Calculations on AlSiZrON glass (34.2 at.% Al, 5.1 at.% Si, 3.4 at.% Zr, 34.9 at.% O and 22.3 at.% N) with r²SCAN+rVV10 (remark: a learned potential made the glass) yield a density ρ of 3.325 g/cm³, a Young's modulus of 182 GPa, an average coordination number of the cations of 4.37, a mean bond distance of 1.863 Å and a formation energy per atom of -2.42 eV per atom.
With DFT-r2SCAN, we obtain for amorphous Sn62Al25Zr8Zn5 oxide (remark: a learned potential made the glass) an ε(0) of 13.7.
With r²SCAN with HSE06's shift, we obtain for IGTO glass (Sn:Ga:In = 46:34:20) (remark: a learned potential made the glass) a refractive index (633 nm) of 2.044.
With DFT-r2SCAN, we obtain for amorphous Mo72Ni16Nb12 (remark: a learned potential made the glass) a density ρ of 9.636 g/cm³, an average coordination number of 12.7, a mean bond distance of 2.839 Å and a formation energy per atom of 0.229 eV per atom.
Calculations on amorphous Hf42Si30Al28 oxynitride with 14% N with r²SCAN+rVV10 (remark: a learned potential made the glass) yield a density ρ of 5.867 g/cm³, a Young's modulus of 138 GPa, an average coordination number of the cations of 5.09, a mean bond distance of 1.934 Å and a formation energy per atom of -3.03 eV per atom.
With r²SCAN with HSE06's shift, we obtain for Ge–Si–Te glass (35 at.% Ge, 16 at.% Si and 49 at.% Te) (remark: a learned potential made the glass) a refractive index (1550 nm) of 4.276.
Calculations on ITZO glass (In:Sn:Zn = 39:39:22) with r²SCAN+rVV10 (remark: a learned potential made the glass) yield a density ρ of 6.578 g/cm³, a Young's modulus of 119 GPa, an average coordination number of the cations of 5.53, a mean bond distance of 2.096 Å and a formation energy per atom of -1.75 eV per atom.
Calculations on hafnium scandium oxide glass (Sc/(Hf+Sc) = 0.27) with DFT-r2SCAN (remark: a learned potential made the glass) yield an ε(0) of 19.2.
With DFT-r2SCAN, we obtain for Co–Fe–B–P glass (32 at.% Co, 28 at.% Fe, 20 at.% B and 20 at.% P) (remark: a learned potential made the glass) a density ρ of 7.013 g/cm³, an average coordination number of 11.0, a mean bond distance of 2.387 Å and a formation energy per atom of -0.123 eV per atom.
With r²SCAN+rVV10, we obtain for Ge–Sb–Se glass (34 at.% Ge, 27 at.% Sb and 39 at.% Se) (remark: a learned potential made the glass) a density ρ of 5.198 g/cm³, a Young's modulus of 31.5 GPa, an average coordination number of 3.00, a mean bond distance of 2.586 Å and a formation energy per atom of -0.0522 eV per atom.
Calculations on Ge–Sb–Te–Se glass (21 at.% Ge, 10 at.% Sb, 36 at.% Te and 33 at.% Se) with r²SCAN with HSE06's shift (remark: a learned potential made the glass) yield a refractive index (1550 nm) of 3.519.
Calculations on YSiZrHfON glass (11.4 at.% Y, 8.9 at.% Si, 8.9 at.% Zr, 7.8 at.% Hf, 53 at.% O and 10.1 at.% N) with r²SCAN+rVV10 (remark: a learned potential made the glass) yield a density ρ of 5.675 g/cm³, a Young's modulus of 112 GPa, an average coordination number of the cations of 5.72, a mean bond distance of 2.118 Å and a formation energy per atom of -3.24 eV per atom.